Calculated properties

We ran HSE06 on YNbSe₄ in I4₁/a, #88 (under 6 GPa) and found that its relative change in volume ΔV/V_0 is -8.211 %.
We ran r2SCAN on MgCuZn₂O₄ in I4̄2m, #121 (under 6 GPa) and found that its relative change in volume ΔV/V_0 is -3.856 %.